Computed values

crystal, system, method, remark, intrinsic-atomic-orbital (IAO) charge of Zn (ground state) [e]
amorphous Al2O3 on amorphous InGaZn4O7, Zn atom (bonded to 4 O at 1.89 to 2.07 Å and 1 Zn at 2.70 Å; 3.2 Å from the defect's centre; 4.4 Å into the amorphous InGaZn4O7 from the interface) at C on O's site with added H (charge +3; 1.8 Å into the amorphous InGaZn4O7 from the interface) in a stack, HSE06 hybrid DFT, one small model of the interface; includes a wider rearrangement of the stack; a lower structure may be missing, 1.50